{"compound": "Cu2HgSiSe4", "space_group": "Pmn21", "method": "DFT-r2SCAN", "centroid of the occupied Se 4p PDOS (E_VBM = 0) [eV]": -3.78}
{"compound": "KYZnTe3", "space_group": "Cmcm", "method": "r²SCAN+rVV10", "centroid of the occupied Te 5s PDOS (E_VBM = 0) [eV]": -10.58, "number of 5p electrons per tellurium atom in filled states": 4.9, "centroid of the occupied Te 5p PDOS (E_VBM = 0) [eV]": -1.96}
{"compound": "Rb2Tl3AgBr6", "space_group": "C2/m", "method": "r²SCAN+rVV10", "centroid of the occupied Ag 4d PDOS (E_VBM = 0) [eV]": -2.04, "number of 4p electrons per bromine atom in filled states": 5.5, "centroid of the occupied Br 4p PDOS (E_VBM = 0) [eV]": -1.95}
{"compound": "LiCeCuS3", "space_group": "P2_1/m", "method": "DFT-r2SCAN", "centroid of the occupied S 3p PDOS (E_VBM = 0) [eV]": -2.74}
{"compound": "BaLaBi2S6", "space_group": "P2_1/c", "method": "r²SCAN+rVV10", "centroid of the occupied Bi 6s PDOS (E_VBM = 0) [eV]": -10.54, "number of 6p electrons per bismuth atom in filled states": 2.2, "number of 3p electrons per sulfur atom in filled states": 4.8, "centroid of the occupied S 3p PDOS (E_VBM = 0) [eV]": -2.75}
{"compound": "KTl2In3Br6", "space_group": "C2/m", "method": "r²SCAN+rVV10", "centroid of the occupied In 5s PDOS (E_VBM = 0) [eV]": -2.54, "number of 5p electrons per indium atom in filled states": 0.9, "number of 4p electrons per bromine atom in filled states": 5.4, "centroid of the occupied Br 4p PDOS (E_VBM = 0) [eV]": -2.43}
{"compound": "Rb2Pu2TiS6", "space_group": "C2/m", "method": "r²SCAN+rVV10", "centroid of the occupied Ti 3d PDOS (E_VBM = 0) [eV]": -3.57, "number of 3p electrons per sulfur atom in filled states": 4.7, "centroid of the occupied S 3p PDOS (E_VBM = 0) [eV]": -3.14}
{"compound": "RbTb2Ag3Te5", "space_group": "Cmcm", "method": "r²SCAN+rVV10", "centroid of the occupied Te 5s PDOS (E_VBM = 0) [eV]": -11.17, "number of 5p electrons per tellurium atom in filled states": 4.7, "centroid of the occupied Te 5p PDOS (E_VBM = 0) [eV]": -2.59}
{"compound": "Cd2GeS4", "space_group": "I-42m", "method": "r²SCAN+rVV10", "centroid of the occupied S 3p PDOS (E_VBM = 0) [eV]": -1.95}
{"compound": "KTlPb2Cl6", "space_group": "R3", "method": "r²SCAN+rVV10", "centroid of the occupied Pb 6s PDOS (E_VBM = 0) [eV]": -6.18, "number of 6p electrons per lead atom in filled states": 1.3, "number of 3p electrons per chlorine atom in filled states": 5.5, "centroid of the occupied Cl 3p PDOS (E_VBM = 0) [eV]": -2.05}
{"compound": "In2Te3", "space_group": "Cc", "method": "r²SCAN+rVV10", "centroid of the occupied Te 5p PDOS (E_VBM = 0) [eV]": -2.49}
{"compound": "LiBaGaSb2", "space_group": "I-4m2", "method": "r²SCAN+rVV10", "centroid of the occupied Sb 5s PDOS (E_VBM = 0) [eV]": -9.19, "number of 5p electrons per antimony atom in filled states": 4.2, "centroid of the occupied Sb 5p PDOS (E_VBM = 0) [eV]": -2.38}
{"compound": "AgCrHfS4", "space_group": "Imma", "method": "DFT-r2SCAN", "centroid of the occupied S 3p PDOS (E_VBM = 0) [eV]": -3.17}
{"compound": "K3NaTl2Cl6", "space_group": "C2/m", "method": "r²SCAN+rVV10", "centroid of the occupied Cl 3p PDOS (E_VBM = 0) [eV]": -1.59}
{"compound": "SnAs2", "space_group": "Pbam", "method": "r²SCAN+rVV10", "centroid of the occupied As 4p PDOS (E_VBM = 0) [eV]": -2.87}
{"compound": "K2TlCrI6", "space_group": "R-3", "method": "r²SCAN+U+rVV10", "centroid of the occupied Cr 3d PDOS (E_VBM = 0) [eV]": -2.40, "number of 5p electrons per iodine atom in filled states": 5.4, "centroid of the occupied I 5p PDOS (E_VBM = 0) [eV]": -1.58}
{"compound": "Cs2SnAsH", "space_group": "P2_1/m", "method": "r²SCAN+rVV10", "centroid of the occupied As 4s PDOS (E_VBM = 0) [eV]": -9.90, "number of 4p electrons per arsenic atom in filled states": 4.1, "centroid of the occupied As 4p PDOS (E_VBM = 0) [eV]": -1.62, "number of 1s electrons per hydrogen atom in filled states": 1.3, "centroid of the occupied H 1s PDOS (E_VBM = 0) [eV]": -4.63}
{"compound": "BaAl2Te4", "space_group": "I422", "method": "r²SCAN+rVV10", "centroid of the occupied Te 5p PDOS (E_VBM = 0) [eV]": -1.71}
{"compound": "CsHgPuS3", "space_group": "Cmcm", "method": "r²SCAN+rVV10", "centroid of the occupied Pu 5f PDOS (E_VBM = 0) [eV]": -0.73, "number of 3p electrons per sulfur atom in filled states": 4.8, "centroid of the occupied S 3p PDOS (E_VBM = 0) [eV]": -2.97}
{"compound": "K2NaCeCl6", "space_group": "P2_1/c", "method": "r²SCAN+U", "centroid of the occupied Cl 3p PDOS (E_VBM = 0) [eV]": -2.97}
{"compound": "Rb2PbSnCl6", "space_group": "P2_1/c", "method": "r²SCAN+rVV10", "centroid of the occupied Sn 5s PDOS (E_VBM = 0) [eV]": -5.14, "number of 5p electrons per tin atom in filled states": 1.3, "number of 3p electrons per chlorine atom in filled states": 5.6, "centroid of the occupied Cl 3p PDOS (E_VBM = 0) [eV]": -3.17}
{"compound": "K2Au2ThTe4", "space_group": "C2/m", "method": "r²SCAN+rVV10", "centroid of the occupied Th 5f PDOS (E_VBM = 0) [eV]": -1.69, "number of 5s electrons per tellurium atom in filled states": 1.8, "centroid of the occupied Te 5s PDOS (E_VBM = 0) [eV]": -11.19, "number of 5p electrons per tellurium atom in filled states": 4.7, "centroid of the occupied Te 5p PDOS (E_VBM = 0) [eV]": -2.58}
{"compound": "Ni2GaSeS2", "space_group": "P1", "method": "DFT-r2SCAN", "centroid of the occupied Se 4p PDOS (E_VBM = 0) [eV]": -4.10, "number of 3p electrons per sulfur atom in filled states": 4.8, "centroid of the occupied S 3p PDOS (E_VBM = 0) [eV]": -4.46}
{"compound": "TlHg3Sb2Br3", "space_group": "Pbcm", "method": "r²SCAN+rVV10", "centroid of the occupied Sb 5s PDOS (E_VBM = 0) [eV]": -9.22, "number of 5p electrons per antimony atom in filled states": 3.7, "centroid of the occupied Sb 5p PDOS (E_VBM = 0) [eV]": -2.47, "number of 4p electrons per bromine atom in filled states": 5.6, "centroid of the occupied Br 4p PDOS (E_VBM = 0) [eV]": -1.99}